Calculated properties

According to ωB97M-V//ωB97X-D3(BJ), the gas-phase dissociation VMe2 → VMe + CH3 (remark: not checked against measurements) has a D_0 of 2.47 eV.

According to r2SCAN-D4//ωB97X-D3(BJ), the gas-phase dissociation MoCl5(NHtBu) → MoCl4(NHtBu) + Cl (remark: not checked against measurements; the neutral has a lower form) has a D_0 of 1.53 eV.

According to B2GP-PLYP-D3(BJ)//ωB97X-D3(BJ), the gas-phase dissociation iPr-fmd → CH3CHNCHNCH(CH3)2 + CH3 (parent molecule: the neutral radical of the N,N'-diisopropylformamidinato ligand) (remark: not checked against measurements) has a D_0 of 0.93 eV.

According to ωB97M-V//ωB97X-D3(BJ), the unimolecular gas-phase decomposition of In(NCO) to In + NCO (remark: not checked against measurements) has a D_0 of 4.13 eV.

According to PBE0-D3(BJ)//ωB97X-D3(BJ), the gas-phase dissociation Ti(SiH3)(OMe)3 → Ti(OMe)3 + SiH3 (remark: not checked against measurements) has a D_0 of 2.00 eV.

According to PBE0-D3(BJ)//ωB97X-D3(BJ), the gas-phase bond fission of TaCl3 yielding TaCl2 + Cl (remark: not checked against measurements; a ground state's spin is unsure) has a D_0 of 4.75 eV.

According to PBE0-D3(BJ)//ωB97X-D3(BJ), the gas-phase dissociation CH2=C=O → CO + CH2 (parent molecule: ketene) (remark: not checked against measurements) has a D_0 of 3.62 eV.

At the ωB97M-V//ωB97X-D3(BJ) level, the gas-phase dissociation Rh(Me-amd)(cod) → Rh(Me-amd) + cod (Me-amd: N,N'-dimethylacetamidinato, cod: 1,5-cyclooctadiene) (remark: not checked against measurements; a ground state's spin is unsure) shows a D_0 of 3.54 eV.

According to ωB97M-V//ωB97X-D3(BJ), CF3CHFCHF2 → CF3CHF + CHF2 (gas phase) (parent molecule: 1,1,1,2,3,3-hexafluoropropane) (remark: not checked against measurements) has a D_0 of 3.91 eV.

At the PBE0-D3(BJ)//ωB97X-D3(BJ) level, the gas-phase bond fission of WO(NH2)2 yielding W(NH2)2 + O (remark: not checked against measurements; a ground state's spin is unsure) shows a D_0 of 7.73 eV.

According to ωB97M-V//ωB97X-D3(BJ), the gas-phase bond fission of AlH2(SiH3) yielding AlH(SiH3) + H (remark: not checked against measurements) has a D_0 of 3.54 eV.

At the CCSD(T)//ωB97X-D3(BJ) level, the gas-phase bond fission of ZrCl3I yielding ZrCl3 + I (remark: not checked against measurements) shows a D_0 of 3.36 eV.